First-principles data

formula & symmetry & system & method & remark & result \\
\hline
CoAl2 & P-3m1, no. 164 & (10-10) surface, 7.1 Å film & PBE & - & mean nearest-neighbour (NN) spacing 2.531 angstrom; separation of the film's two opposite outermost atomic planes 6.249 angstrom; shortest interatomic distance 2.389 angstrom \\
R-niobium pentoxide & C2/m, no. 12 & (100) surface, 6.4 Å film & PBEsol & - & mean nearest-neighbour (NN) spacing 1.872 angstrom; separation of the film's two opposite outermost atomic planes 4.576 angstrom; shortest interatomic distance 1.825 angstrom \\
layered LiMoO2 & R-3m, no. 166 & (11-20) surface, 5.5 Å film & PBEsol & - & mean nearest-neighbour (NN) spacing 1.955 angstrom; separation of the film's two opposite outermost atomic planes 4.186 angstrom; shortest interatomic distance 1.894 angstrom \\
RuCuAg & I4mm & (100) surface, 3.9 Å film & PBEsol & - & mean nearest-neighbour (NN) spacing 2.476 angstrom; separation of the film's two opposite outermost atomic planes 2.815 angstrom; shortest interatomic distance 2.204 angstrom \\
θ-alumina & - & (100) surface, 5.8 Å film & r2SCAN & - & mean nearest-neighbour (NN) spacing 1.782 angstrom; separation of the film's two opposite outermost atomic planes 3.883 angstrom; shortest interatomic distance 1.764 angstrom \\
B2 RuTi & Pm-3m, no. 221 & (110) surface, 13.1 Å film & PBE & - & mean nearest-neighbour (NN) spacing 2.617 angstrom; separation of the film's two opposite outermost atomic planes 10.92 angstrom; shortest interatomic distance 2.525 angstrom \\
Hf3ZrSe8 & C2/m, no. 12 & sheet, 1 layer & r2SCAN+D3(BJ) & - & mean nearest-neighbour (NN) spacing 2.667 angstrom; thickness between the outermost atoms 3.115 angstrom; cell parameter a 6.512 angstrom; unit cell dimension b 7.535 angstrom \\
delta′-niobium nitride & P6_3/mmc, no. 194 & (11-20) surface, 7.4 Å film & PBEsol & - & mean nearest-neighbour (NN) spacing 2.094 angstrom; separation of the film's two opposite outermost atomic planes 5.862 angstrom; shortest interatomic distance 2.011 angstrom \\
hafnium oxide & - & (100) film, about 10 Å thick, with S for the outermost O & PBE & - & mean nearest-neighbour (NN) spacing 2.101 angstrom; thickness between the outermost atoms 10.31 angstrom; d_NN between a substituted site and the rest of the film 2.413 angstrom \\
alpha-chromium & - & (110) surface, 4.0 Å film & PBEsol & doubtful & mean nearest-neighbour (NN) spacing 2.277 angstrom; separation of the film's two opposite outermost atomic planes 1.790 angstrom; shortest interatomic distance 2.277 angstrom \\
Ta4WTiC6 & C2/m, no. 12 & (010) surface, 9.4 Å film & PBE & - & mean nearest-neighbour (NN) spacing 2.144 angstrom; separation of the film's two opposite outermost atomic planes 7.870 angstrom; shortest interatomic distance 2.089 angstrom \\
ScCu2N2I & P-6m2 & (11-20) surface, 6.5 Å film & r2SCAN & - & mean nearest-neighbour (NN) spacing 2.074 angstrom; separation of the film's two opposite outermost atomic planes 6.640 angstrom; shortest interatomic distance 1.908 angstrom \\
ZrTiNbN3 & P3m1 & (11-20) surface, 4.6 Å film & PBEsol & - & mean nearest-neighbour (NN) spacing 2.095 angstrom; separation of the film's two opposite outermost atomic planes 3.072 angstrom; shortest interatomic distance 1.991 angstrom \\
niobium gallium carbide & P6_3/mmc, no. 194 & (10-10) surface, 10.7 Å film & LDA & - & mean nearest-neighbour (NN) spacing 2.269 angstrom; separation of the film's two opposite outermost atomic planes 9.412 angstrom; shortest interatomic distance 2.087 angstrom \\
InGaAlSb3 & P3m1 & (11-20) surface, 4.4 Å film & PBEsol & - & mean nearest-neighbour (NN) spacing 2.652 angstrom; separation of the film's two opposite outermost atomic planes 3.084 angstrom; shortest interatomic distance 2.607 angstrom \\
InBP2 & R3m & (11-20) surface, 7.3 Å film & PBEsol & - & mean nearest-neighbour (NN) spacing 2.082 angstrom; separation of the film's two opposite outermost atomic planes 6.537 angstrom; shortest interatomic distance 1.916 angstrom \\
Al5GaTe2Se4 & - & sheet & PBEsol & - & mean nearest-neighbour (NN) spacing 2.497 angstrom; thickness between the outermost atoms 5.108 angstrom; cell parameter a 3.847 angstrom; unit cell dimension b 19.90 angstrom; average bond length from Al to its 4 closest atoms 2.539 angstrom \\
Mg2PtAg & P4/mmm, no. 123 & (110) surface, 8.8 Å film & PBEsol & - & mean nearest-neighbour (NN) spacing 2.693 angstrom; separation of the film's two opposite outermost atomic planes 6.902 angstrom; shortest interatomic distance 2.603 angstrom \\
WMo & Imma & (010) surface, 4.4 Å film & PBEsol & - & mean nearest-neighbour (NN) spacing 2.565 angstrom; separation of the film's two opposite outermost atomic planes 2.052 angstrom; shortest interatomic distance 2.565 angstrom \\
Ga3PAsSb & Imm2, no. 44 & (100) surface, 6.2 Å film & PBE & - & mean nearest-neighbour (NN) spacing 2.474 angstrom; separation of the film's two opposite outermost atomic planes 4.915 angstrom; shortest interatomic distance 2.386 angstrom \\
Fe4Ni & I4/mmm & (001) surface, 21.3 Å film & PBE & - & mean nearest-neighbour (NN) spacing 2.453 angstrom; separation of the film's two opposite outermost atomic planes 19.74 angstrom; shortest interatomic distance 2.413 angstrom \\
SnOS & P2_13, no. 198 & (001) surface, 8.6 Å film & PBEsol & - & mean nearest-neighbour (NN) spacing 2.140 angstrom; separation of the film's two opposite outermost atomic planes 8.696 angstrom; shortest interatomic distance 1.951 angstrom \\
CdSe & - & (10-10) film, about 11 Å thick, with S for the outermost Se & PBEsol & - & mean nearest-neighbour (NN) spacing 2.533 angstrom; thickness between the outermost atoms 8.799 angstrom; d_NN between a substituted site and the rest of the film 2.413 angstrom \\
Zr3SeS5 & - & sheet & PBEsol & - & mean nearest-neighbour (NN) spacing 2.560 angstrom; thickness between the outermost atoms 3.069 angstrom; cell parameter a 6.313 angstrom; average bond length from Zr to its 6 closest atoms 2.568 angstrom \\